Simulation summary

Q: What does B3LYP give for stannite-type Cu<sub>2</sub>ZnSiTe<sub>4</sub> (under uniaxial strain of +1.5% in the [110] direction)?
A: The volume per atom is 29 Å³/atom.